MACE-MPA-0 (machine-learned potential) predicts that orthorhombic Bi₂WO₆ (space group Aea2, #41) (under biaxial strain of -2% in the (100) plane) has a strain energy of 4.967 meV/atom and an average of the two in-plane principal stresses (tension taken as positive) of -2.851 GPa. MACE-MPA-0 (machine-learned potential) gives monoclinic Ge₃Se₄ (space group C2/m, #12) (under biaxial strain of +1.6% in the (010) plane) a strain energy of 2.529 meV/atom and an average of the two in-plane principal stresses (tension taken as positive) of 1.040 GPa. rVV10 gives rhombohedral ScHI₂ (space group R3m, #160) ([11̄00], [0001] shear strain component = +1.5%) a strain energy of 0.134 meV/atom, a shearing stress (τ) of 0.122 GPa and a hole effective mass (harmonic mean over directions) of 1.253 mₑ. PBEsol predicts that tetragonal ordered Cd₀.₂₅Zn₀.₇₅O (space group P4̄m2, #115) (under biaxial strain of -1.5% in the (001) plane) has a strain energy of 1.578 meV/atom and an average of the two in-plane principal stresses (tension taken as positive) of -1.271 GPa. MEAM (force field) gives orthorhombic Cr₃Fe (space group Cmcm, #63) (under biaxial strain of -0.8% in the (001) plane) a strain energy of 1.783 meV/atom and an average of the two in-plane principal stresses (tension taken as positive) of -3.064 GPa. r²SCAN predicts that tetragonal CuInTe₂ (space group I4̄2d, #122) (+2% biaxial strain parallel to (001), zero out-of-plane strain) has a strain energy of 7.367 meV/atom and an average of the two in-plane principal stresses (tension taken as positive) of 1.951 GPa. rigid-ion Morse (force field) gives MgSiO₃ post-perovskite (under uniaxial strain of -1.2% in the [100] direction) a strain energy of 1.693 meV/atom and an applied uniaxial stress (σ > 0 for tension) of -5.307 GPa. CHGNet 0.3.0 (machine-learned potential) predicts that cubic Ir₃Cd₇ (space group Im3̄m, #229) (under biaxial strain of -1.5% in the (111) plane) has a strain energy of 1.943 meV/atom and an average of the two in-plane principal stresses (tension taken as positive) of -1.082 GPa. rigid-ion Morse (force field) predicts that Sr2Fe2O5 (space group Pbcm) (+0.8% uniaxial strain along [010]) (remark: doubtful: it relaxed to a cell whose proportions differ from the given one's by over 8%) has a strain energy of 0.260 meV/atom and an applied uniaxial stress (σ > 0 for tension) of 0.814 GPa. SevenNet-l3i5+D3(BJ) (machine-learned potential) gives rhombohedral Al4C3 (space group R-3m) (+3.38% shear strain between [0001] and [11-20]) a strain energy of 4.125 meV/atom and a shearing stress (τ) of 3.426 GPa. GFN1-xTB (tight binding) predicts that cubic Pb₇SnSe₈ (space group Fm3̄m, #225) (under biaxial strain of +0.5% in the (001) plane) has a strain energy of 1.101 meV/atom and an average of the two in-plane principal stresses (tension taken as positive) of 1.390 GPa. r²SCAN predicts that orthorhombic BaCuO₂ (space group Cmmm, #65) (under uniaxial strain of +1.6% in the [010] direction) has a strain energy of 2.740 meV/atom and an applied uniaxial stress (σ > 0 for tension) of 3.570 GPa. CHGNet 0.3.0 (machine-learned potential) predicts that trigonal Ni₄In₃Sn₂Sb (space group P3m1, #156) (under biaxial strain of -2.4% in the (0001) plane) has a strain energy of 3.926 meV/atom and an average of the two in-plane principal stresses (tension taken as positive) of -1.052 GPa. PET-OMAD-S (machine-learned potential) gives tetragonal ordered Cs₀.₅Na₀.₅Br (space group P4/nmm, #129) (under biaxial strain of -0.75% in the (001) plane) a strain energy of 0.428 meV/atom and an average of the two in-plane principal stresses (tension taken as positive) of -0.247 GPa. PBEsol predicts that BaRh3Zn2 (space group P6/mmm) (-2.4% biaxial strain in the (0001) plane) has a strain energy of 15.29 meV/atom and an average of the two in-plane principal stresses (tension taken as positive) of -5.715 GPa. PET-MAD-S 1.6 (machine-learned potential) predicts that monoclinic Ti₅Mo₃C₂N₂ (space group C2, #5) ([100], [010] shear strain component = +4.5%) has a strain energy of 8.223 meV/atom and a shearing stress (τ) of 4.705 GPa.